pair of neutral Ni atoms in vacuum, lowest electronic state found, spin-unrestricted
functional: scalar-relativistic ωB97M-V
remark: unlike r2SCAN's
net number of unpaired electrons at 0.5 Å: 0.00
net number of unpaired electrons at 1.2 Å: 0.00
net number of unpaired electrons at 1.3 Å: 0.00

free pair of neutral hydrogen and germanium atoms, lowest electronic state found, spin-unrestricted
functional: scalar-relativistic r2SCAN
net number of unpaired electrons at 0.25 Å: 3
net number of unpaired electrons at 0.3 Å: 3
net number of unpaired electrons at 0.35 Å: 3
net number of unpaired electrons at 0.4 Å: 3
net number of unpaired electrons at 0.45 Å: 3
net number of unpaired electrons at 0.5 Å: 3

free pair of neutral cobalt and indium atoms, lowest electronic state found, spin-unrestricted
functional: scalar-relativistic r2SCAN
net number of unpaired electrons at 0.35 Å: 2
net number of unpaired electrons at 0.4 Å: 2
net number of unpaired electrons at 0.5 Å: 0.00
net number of unpaired electrons at 0.6 Å: 0.00
net number of unpaired electrons at 0.7 Å: 0.00
net number of unpaired electrons at 0.8 Å: 2

an isolated pair of neutral Ag and Hg atoms, lowest electronic state found, spin-unrestricted
functional: scalar-relativistic Hartree-Fock
remark: unlike r2SCAN's
net number of unpaired electrons at 0.5 Å: 3
net number of unpaired electrons at 1.3 Å: 3

an isolated pair of neutral I and Au atoms, lowest electronic state found, spin-unrestricted
functional: scalar-relativistic Hartree-Fock
remark: unlike r2SCAN's
net number of unpaired electrons at 0.7 Å: 2
net number of unpaired electrons at 0.9 Å: 2

free pair of neutral titanium and yttrium atoms, lowest electronic state found, spin-unrestricted
functional: scalar-relativistic ωB97M-V
remark: unlike r2SCAN's
net number of unpaired electrons at 0.3 Å: 1
net number of unpaired electrons at 1.4 Å: 1
net number of unpaired electrons at 2 Å: 1
net number of unpaired electrons at 2.2 Å: 1

free pair of neutral silicon and lutetium atoms, lowest electronic state found, spin-unrestricted
functional: scalar-relativistic r2SCAN
net number of unpaired electrons at 1.2 Å: 1
net number of unpaired electrons at 1.3 Å: 1
net number of unpaired electrons at 1.4 Å: 1
net number of unpaired electrons at 1.5 Å: 1
net number of unpaired electrons at 1.6 Å: 1
net number of unpaired electrons at 1.8 Å: 1

free pair of neutral lithium and molybdenum atoms, lowest electronic state found, spin-unrestricted
functional: scalar-relativistic LDA
remark: unlike r2SCAN's
net number of unpaired electrons at 0.5 Å: 1
net number of unpaired electrons at 1.1 Å: 1
net number of unpaired electrons at 1.2 Å: 1
net number of unpaired electrons at 1.5 Å: 3

a free neutral Zr atom, lowest spin-unrestricted state found
functional: scalar-relativistic r2SCAN
remark: r2SCAN's free Zr atom has a configuration that isn't the lowest in CCSD(T)
net number of unpaired spins: 4
highest occupied orbital energy: -3.19 eV

free pair of neutral aluminum and mercury atoms, lowest electronic state found, spin-unrestricted
functional: scalar-relativistic ωB97M-V
remark: unlike r2SCAN's
net number of unpaired electrons at 1.2 Å: 1

an isolated pair of neutral Pd atoms, lowest electronic state found, spin-unrestricted
functional: scalar-relativistic PBE0
remark: unlike r2SCAN's
net number of unpaired electrons at 0.8 Å: 2
net number of unpaired electrons at 1.4 Å: 0.00

an isolated pair of neutral Te and Xe atoms, lowest electronic state found, spin-unrestricted
functional: scalar-relativistic r2SCAN
remark: spin-contaminated, so the true ground state's may differ
net number of unpaired electrons at 0.4 Å: 0.00
net number of unpaired electrons at 0.6 Å: 0.00
net number of unpaired electrons at 0.9 Å: 0.00

free pair of neutral calcium and niobium atoms, lowest electronic state found, spin-unrestricted
functional: scalar-relativistic MP2
remark: unlike r2SCAN's
net number of unpaired electrons at 1.6 Å: 1
net number of unpaired electrons at 1.8 Å: 1

free pair of neutral argon and lanthanum atoms, lowest electronic state found, spin-unrestricted
functional: scalar-relativistic r2SCAN
net number of unpaired electrons at 0.25 Å: 1
net number of unpaired electrons at 0.4 Å: 1
net number of unpaired electrons at 0.45 Å: 1
net number of unpaired electrons at 0.5 Å: 1
net number of unpaired electrons at 0.6 Å: 1
net number of unpaired electrons at 0.7 Å: 1

free pair of neutral sodium and chromium atoms, lowest electronic state found, spin-unrestricted
functional: scalar-relativistic Hartree-Fock
remark: unlike r2SCAN's
net number of unpaired electrons at 0.4 Å: 3
net number of unpaired electrons at 0.45 Å: 3
net number of unpaired electrons at 0.8 Å: 3
net number of unpaired electrons at 0.9 Å: 5
net number of unpaired electrons at 1 Å: 5
net number of unpaired electrons at 1.1 Å: 5

an isolated pair of neutral Ga and Tc atoms, lowest electronic state found, spin-unrestricted
functional: scalar-relativistic LDA
remark: unlike r2SCAN's
net number of unpaired electrons at 0.3 Å: 0.00
net number of unpaired electrons at 0.45 Å: 0.00
net number of unpaired electrons at 1.3 Å: 0.00
net number of unpaired electrons at 1.5 Å: 2
net number of unpaired electrons at 1.6 Å: 2

an isolated pair of neutral Mg and Cr atoms, lowest electronic state found, spin-unrestricted
functional: scalar-relativistic LDA
remark: unlike r2SCAN's
net number of unpaired electrons at 1.1 Å: 2
net number of unpaired electrons at 1.3 Å: 2
net number of unpaired electrons at 1.6 Å: 4

free pair of neutral hydrogen and sodium atoms, lowest electronic state found, spin-unrestricted
functional: scalar-relativistic r2SCAN
net number of unpaired electrons at 1.2 Å: 0.00
net number of unpaired electrons at 1.3 Å: 0.00
net number of unpaired electrons at 1.4 Å: 0.00

free pair of neutral zinc and yttrium atoms, lowest electronic state found, spin-unrestricted
functional: scalar-relativistic ωB97M-V
remark: unlike r2SCAN's
net number of unpaired electrons at 0.25 Å: 1
net number of unpaired electrons at 0.6 Å: 3
net number of unpaired electrons at 1.2 Å: 1
net number of unpaired electrons at 1.3 Å: 1
net number of unpaired electrons at 1.4 Å: 1
net number of unpaired electrons at 2.4 Å: 1

free pair of neutral calcium and germanium atoms, lowest electronic state found, spin-unrestricted
functional: scalar-relativistic r2SCAN
net number of unpaired electrons at 0.2 Å: 2
net number of unpaired electrons at 0.3 Å: 2
net number of unpaired electrons at 0.35 Å: 2
net number of unpaired electrons at 0.4 Å: 2
net number of unpaired electrons at 0.45 Å: 4
net number of unpaired electrons at 0.5 Å: 4

free pair of neutral beryllium and zinc atoms, lowest electronic state found, spin-unrestricted
functional: scalar-relativistic Hartree-Fock
remark: unlike r2SCAN's
net number of unpaired electrons at 1.8 Å: 2

free pair of neutral helium and mercury atoms, lowest electronic state found, spin-unrestricted
functional: scalar-relativistic r2SCAN
net number of unpaired electrons at 0.1 Å: 2
net number of unpaired electrons at 0.125 Å: 2
net number of unpaired electrons at 0.15 Å: 2
net number of unpaired electrons at 0.2 Å: 2
net number of unpaired electrons at 0.25 Å: 2
net number of unpaired electrons at 0.3 Å: 2

free pair of neutral boron and sodium atoms, lowest electronic state found, spin-unrestricted
functional: scalar-relativistic r2SCAN
net number of unpaired electrons at 2 Å: 2
net number of unpaired electrons at 2.2 Å: 2

free pair of neutral aluminum and sulfur atoms, lowest electronic state found, spin-unrestricted
functional: scalar-relativistic r2SCAN
net number of unpaired electrons at 0.125 Å: 1
net number of unpaired electrons at 0.15 Å: 1
net number of unpaired electrons at 0.2 Å: 1
net number of unpaired electrons at 0.25 Å: 1
net number of unpaired electrons at 0.35 Å: 3
net number of unpaired electrons at 0.4 Å: 3

free pair of neutral nickel and rhodium atoms, lowest electronic state found, spin-unrestricted
functional: scalar-relativistic r2SCAN
net number of unpaired electrons at 1.3 Å: 1
net number of unpaired electrons at 1.4 Å: 1
net number of unpaired electrons at 1.5 Å: 3
net number of unpaired electrons at 1.6 Å: 3
net number of unpaired electrons at 1.8 Å: 3
net number of unpaired electrons at 2 Å: 3

free pair of neutral technetium and indium atoms, lowest electronic state found, spin-unrestricted
functional: scalar-relativistic MP2
remark: unlike r2SCAN's
net number of unpaired electrons at 1.5 Å: 0.00

an isolated pair of neutral Cl and Ar atoms, lowest electronic state found, spin-unrestricted
functional: scalar-relativistic r2SCAN
net number of unpaired electrons at 0.45 Å: 1
net number of unpaired electrons at 0.5 Å: 1
net number of unpaired electrons at 0.6 Å: 1
net number of unpaired electrons at 0.7 Å: 3
net number of unpaired electrons at 0.8 Å: 1
net number of unpaired electrons at 0.9 Å: 1

an isolated pair of neutral Mg and Zr atoms, lowest electronic state found, spin-unrestricted
functional: scalar-relativistic r2SCAN
net number of unpaired electrons at 0.2 Å: 2
net number of unpaired electrons at 0.25 Å: 2
net number of unpaired electrons at 0.3 Å: 2
net number of unpaired electrons at 0.35 Å: 2
net number of unpaired electrons at 0.4 Å: 2
net number of unpaired electrons at 0.45 Å: 2

free pair of neutral vanadium and gallium atoms, lowest electronic state found, spin-unrestricted
functional: scalar-relativistic LDA
remark: unlike r2SCAN's
net number of unpaired electrons at 0.25 Å: 0.00
net number of unpaired electrons at 1.6 Å: 2

an isolated pair of neutral F and Hg atoms, lowest electronic state found, spin-unrestricted
functional: scalar-relativistic r2SCAN
net number of unpaired electrons at 0.25 Å: 1
net number of unpaired electrons at 0.3 Å: 1
net number of unpaired electrons at 0.35 Å: 1
net number of unpaired electrons at 0.4 Å: 1
net number of unpaired electrons at 0.45 Å: 1
net number of unpaired electrons at 0.5 Å: 1

an isolated pair of neutral Nb and Mo atoms, lowest electronic state found, spin-unrestricted
functional: scalar-relativistic ωB97M-V
remark: unlike r2SCAN's
net number of unpaired electrons at 0.4 Å: 3

free pair of neutral lithium and vanadium atoms, lowest electronic state found, spin-unrestricted
functional: scalar-relativistic MP2
remark: less sure, as one determinant describes the pair poorly; unlike r2SCAN's
net number of unpaired electrons at 1.6 Å: 4